Simulation summary

## ordered PtSe<sub>1.5</sub>Te<sub>0.5</sub> in P2/m, Br substituting for Te, 1 in every 4 substituted
rVV10 results
average DOS within approximately ±0.4 eV of the Fermi level: 0.380 states/eV per atom

## ZrHf<sub>6</sub>N<sub>7</sub> in C2/m, neutral interstitial H, simulation box of 42 atoms
r2SCAN meta-GGA results
maximum change in position of a host atom: 0.162 Å

## ordered Cd<sub>0.4</sub>Zn<sub>0.6</sub>S in C2, (100) surface plane, t<sub>film</sub> = 4.4 Å
HSE06 hybrid DFT results
mean nearest-neighbor separation: 2.303 Å
geometric slab thickness excluding atomic radii: 3.446 Å
shortest interatomic distance d<sub>min</sub>: 2.176 Å

## HfTi2Sb in Cmcm, (010) surface, 10.0 Å film
HSE06 hybrid DFT results
calculated band gap: 0.00 eV

## NbSiC<sub>2</sub> in Pmn2<sub>1</sub>, (100) surface plane, t<sub>film</sub> = 7.9 Å
r2SCAN meta-GGA results
average DOS within approximately ±0.2 eV of the Fermi level: 0.346 states/eV per atom

## Ga<sub>2</sub>Cs<sub>2</sub>As<sub>2</sub>O, (110) slab, ~8 Å thick, indexed on the ordered crystal's axes, outermost Cs replaced by K
DFT-LDA results
ionization potential (IP): 3.68 eV

## Ag<sub>4</sub>CoSc<sub>5</sub> in P4/mmm, (110) surface plane, t<sub>film</sub> = 9.2 Å
MACE-MPA-0 (machine-learned potential) results
surface energy γ: 1.07 J m-2

## CuNiCoSi in F-43m, Au substituting for Co, 1 in every 8 substituted
PET-OMat-S (machine-learned potential) results
substitutional energy: 1.34 eV

## Co2ZrSi2 in I4/mmm
HISS results
average DOS within approximately ±0.4 eV of the Fermi level: 0.271 states/eV per atom

## Tl<sub>3</sub>AgNa<sub>2</sub>S<sub>6</sub> in C2/m
PET-MAD-S 1.6 (machine-learned potential) results
V/N: 21.7 Å3/atom

## Ag<sub>3</sub>Au<sub>2</sub>, (100) slab, ≈10 Å thick, Ag → Zn substitution at the outermost Ag sites
HSE06 hybrid DFT results
WF: 4.64 eV

## digallium tetrabromide, (001) slab, ≈10 Å thick, Br → I substitution at the outermost Br sites
rev-vdW-DF2 results
ionization potential (IP): 6.43 eV